{"formula": "TiMo3Se4Te4", "sg": "P3m1", "case": "(0001) biaxial strain, ε = +1%", "xc": "SCAN", "density of states within about 0.4 eV of the Fermi energy [states/eV per atom]": 0.289}
{"formula": "Ti7NiSi8", "sg": "Pm", "case": "(001) biaxial strain, ε = +2.4%", "xc": "DFT (PBEsol)", "density of states within about 0.4 eV of the Fermi energy [states/eV per atom]": 0.619, "E_strained − E_unstrained [meV per atom]": 11.68, "mean in-plane stress (negative in compression) [GPa]": 5.243}
{"formula": "HfCoNiSi2", "sg": "C2", "xc": "DFT (PBEsol)", "density of states within about 0.4 eV of the Fermi energy [states/eV per atom]": 0.612, "spin polarisation in the vicinity of the Fermi level [%]": 0.64, "largest single-site spin moment (m_max) [μB]": 0.257}
{"formula": "TaW3Si8", "sg": "I4/mmm", "xc": "DFT (PBEsol)", "density of states within about 0.4 eV of the Fermi energy [states/eV per atom]": 0.230}
{"formula": "Si3C2Ge", "sg": "Cmc21", "xc": "revPBE+D3(BJ)", "density of states within about 0.4 eV of the Fermi energy [states/eV per atom]": 0.175}
{"formula": "TiNbW2Co8", "sg": "P3m1", "xc": "rSCAN", "density of states within about 0.4 eV of the Fermi energy [states/eV per atom]": 1.145, "spin polarisation in the vicinity of the Fermi level [%]": -23.18, "largest single-site spin moment (m_max) [μB]": 1.639}
{"formula": "LaIr3", "sg": "R-3m", "case": "(0001) biaxial strain, ε = +0.8%", "xc": "DFT (PBE)", "remark": "doubtful: the average over energy may be far from the value at the Fermi level itself, and can even change the other way", "density of states within about 0.4 eV of the Fermi energy [states/eV per atom]": 0.873}
{"formula": "Mn3PtN", "sg": "R-3m", "case": "at 4 GPa", "xc": "r2SCAN meta-GGA", "density of states within about 0.4 eV of the Fermi energy [states/eV per atom]": 0.795, "largest single-site spin moment (m_max) [μB]": 2.973}
{"formula": "Si2CGe", "sg": "P3m1", "case": "uniaxial [0001] strain of -0.75%", "xc": "GFN1-xTB (tight binding)", "density of states within about 0.4 eV of the Fermi energy [states/eV per atom]": 0.094, "E_strained − E_unstrained [meV per atom]": 0.566, "σ_uniaxial (tensile > 0) [GPa]": -1.695}
{"formula": "AgCu2In", "sg": "P3m1", "xc": "PBE+D3(BJ)", "remark": "doubtful", "density of states within about 0.4 eV of the Fermi energy [states/eV per atom]": 0.255}
{"formula": "PbGe11", "sg": "P3m1", "xc": "DFT (PBE)", "density of states within about 0.4 eV of the Fermi energy [states/eV per atom]": 0.126}
{"formula": "Hf2TiC3", "sg": "P2/m", "case": "-3.6% biaxial strain in the (001) plane, other dimensions held", "xc": "DFT (PBEsol)", "density of states within about 0.4 eV of the Fermi energy [states/eV per atom]": 0.143, "mean in-plane stress (negative in compression) [GPa]": -26.26}
{"formula": "Au3Cu3Sn5Bi", "sg": "P3m1", "case": "+2.4% biaxial (0001) strain at constant perpendicular cell length", "xc": "r2SCAN meta-GGA", "density of states within about 0.4 eV of the Fermi energy [states/eV per atom]": 0.366, "E_strained − E_unstrained [meV per atom]": 13.14, "mean in-plane stress (negative in compression) [GPa]": 4.110}
{"formula": "TaNb3Se8", "sg": "P2/m", "xc": "SCAN", "density of states within about 0.4 eV of the Fermi energy [states/eV per atom]": 0.608}
{"formula": "Nb2Ti3W3N8", "sg": "P3m1", "xc": "DFT-LDA", "density of states within about 0.4 eV of the Fermi energy [states/eV per atom]": 0.354}
{"formula": "NbSiC2", "sg": "P3m1", "case": "+2.4% uniaxial strain along [0001]", "xc": "DFT-LDA", "density of states within about 0.4 eV of the Fermi energy [states/eV per atom]": 0.241}
{"formula": "AlInB2Sb4", "sg": "P-4m2", "case": "(110) biaxial strain, ε = -2%", "xc": "revPBE", "density of states within about 0.4 eV of the Fermi energy [states/eV per atom]": 0.093}
{"formula": "W2Mn3Si", "sg": "P63/mmc", "case": "-1.2% uniaxial strain along [0001]", "xc": "AM05", "density of states within about 0.4 eV of the Fermi energy [states/eV per atom]": 1.111, "spin polarisation in the vicinity of the Fermi level [%]": 27.88, "largest single-site spin moment (m_max) [μB]": 1.131}
{"formula": "RuCo2NiSi8", "sg": "P2/m", "case": "+1% biaxial (001) strain at constant perpendicular cell length", "xc": "DFT (PBE)", "remark": "doubtful: the average over energy may be far from the value at the Fermi level itself, and can even change the other way", "density of states within about 0.4 eV of the Fermi energy [states/eV per atom]": 0.354}
{"formula": "Sr2HfRuO6", "sg": "P4/mcc", "case": "+2.4% biaxial strain in the (001) plane, other dimensions held", "xc": "DFT (PBE)", "remark": "doubtful", "density of states within about 0.4 eV of the Fermi energy [states/eV per atom]": 0.285, "spin polarisation in the vicinity of the Fermi level [%]": -50.52, "largest single-site spin moment (m_max) [μB]": 1.399, "E_strained − E_unstrained [meV per atom]": 15.72}
{"formula": "Ta3WC4", "sg": "C2/m", "case": "C2/m configuration, 46% heteroatomic pairs", "xc": "DFT (PBE)", "density of states within about 0.4 eV of the Fermi energy [states/eV per atom]": 0.287, "ΔE relative to the C2/c configuration [meV per atom]": -1.128}
{"formula": "AlB5Sb6", "sg": "P-6m2", "xc": "revPBE+D3(BJ)", "remark": "doubtful", "density of states within about 0.4 eV of the Fermi energy [states/eV per atom]": 0.313}
{"formula": "ZrWO4", "sg": "P2/c", "xc": "DFT (PBE)", "density of states within about 0.4 eV of the Fermi energy [states/eV per atom]": 0.614}
{"formula": "Mn2GaAlSn2", "sg": "P4mm", "case": "treated as non-magnetic", "xc": "DFT (PBE)", "density of states within about 0.4 eV of the Fermi energy [states/eV per atom]": 1.132, "ΔE vs. FM start [meV per Mn atom]": 313.6}
{"formula": "HfZr3S8", "sg": "P4/mmm", "case": "under an applied pressure of 5 GPa", "xc": "r2SCAN meta-GGA", "density of states within about 0.4 eV of the Fermi energy [states/eV per atom]": 0.142}
{"formula": "W3MoGeSi7", "sg": "Pmm2", "case": "[001], [010] shear strain component = +2.25%", "xc": "optB88-vdW", "density of states within about 0.4 eV of the Fermi energy [states/eV per atom]": 0.162, "E_strained − E_unstrained [meV per atom]": 3.886, "τ [GPa]": 3.901}
{"formula": "Nb2WMoO8", "sg": "C2/m", "case": "(100) biaxial strain, ε = +2.4%", "xc": "RPBE", "density of states within about 0.4 eV of the Fermi energy [states/eV per atom]": 0.453, "spin polarisation in the vicinity of the Fermi level [%]": -7.56, "largest single-site spin moment (m_max) [μB]": 1.161}
{"formula": "Mn3SnN", "sg": "R-3m", "case": "(0001) biaxial strain, ε = +2.4%", "xc": "r2SCAN meta-GGA", "density of states within about 0.4 eV of the Fermi energy [states/eV per atom]": 0.426, "largest single-site spin moment (m_max) [μB]": 3.030, "experimental value": "unstrained Mn3SnN (T1 tetragonal (c/a > 1)): ordered moment = 3.5 μB (for Mn, Mn(III) site, approximate, preliminary data, neutron diffraction)"}
{"formula": "TiSnS4", "sg": "C2/m", "xc": "r2SCAN meta-GGA", "density of states within about 0.4 eV of the Fermi energy [states/eV per atom]": 0.138}
{"formula": "WTeO6", "sg": "Pmmn", "xc": "rev-vdW-DF2", "remark": "doubtful", "density of states within about 0.4 eV of the Fermi energy [states/eV per atom]": 0.181}
{"formula": "W3ReS8", "sg": "P-6m2", "case": "under an applied pressure of 1.5 GPa", "xc": "rev-vdW-DF2", "density of states within about 0.4 eV of the Fermi energy [states/eV per atom]": 0.244}
{"formula": "MnPS4", "sg": "C2/m", "xc": "r2SCAN+rVV10", "density of states within about 0.4 eV of the Fermi energy [states/eV per atom]": 0.199, "spin polarisation in the vicinity of the Fermi level [%]": 99.75, "largest single-site spin moment (m_max) [μB]": 3.852}